Calculated properties

| Crystal | Case | Theory | Remark | Result |
|---|---|---|---|---|
| bare (100) face of TiN | (2,4-dimethylpentadienyl)(ethylcyclopentadienyl)ruthenium adsorbed on a full inhibitor layer of trimethoxy(propyl)silane (bound by Si(nPr)(OMe)3 → SiC5H13O2* + CH3O*; 1.7 per nm²), less one molecule per cell,, cell footprint 1.78 nm² | r2SCAN+rVV10 | its electronic state is in doubt | shortest carbon–titanium distance, from the molecule to the surface 2.92 Å; height of the precursor Ru atom above the topmost heavy atom of the undisturbed layer 0.3 Å; net Bader charge of the adsorbed molecule -0.06 e |
| bare C54-TiSi2(001) slab | Mo(C6H6)2 adsorbed, cell footprint 1.57 nm² | r2SCAN+rVV10 | a lower, reacted state exists; the slab has a lower form | shortest carbon–titanium distance, from the molecule to the surface 2.67 Å; net Bader charge of the adsorbed molecule 0.00 e |